formula, space group, system, theory, remark, result
wurtzite ZnO, -, "Al_Zn-Na_Zn pair, charge 0, C1 symmetry, local vibrational mode: the 6th highest of 7, in a phonon gap", r2SCAN meta-GGA, -, angle of the mode eigenvector to the crystallographic c axis at the defect's aluminum atom 83 deg
wurtzite GaN, P63mc, "In on Ga's site next to interstitial F, charge -1, Cs symmetry, local vibrational mode: the 5th highest of 7 found about its light atoms, in a phonon gap", r2SCAN meta-GGA, further local modes may be missing, angle of the mode eigenvector to the crystallographic c axis at the defect's fluorine atom 90 deg
quartz-type GeO2, -, "P_Ge-Y_Ge pair, charge 0, C1 symmetry, local vibrational mode: the 5th highest of 9, in a phonon gap", r2SCAN meta-GGA, -, angle of the mode eigenvector to the crystallographic c axis at the defect's phosphorus atom 55 deg